| crystal | symmetry | functional | ε1 at 633 nm | ε″(633 nm) |
|---|---|---|---|---|
| CaPd2P2 | P4/nmm | r²SCAN | -9.0 | 10 |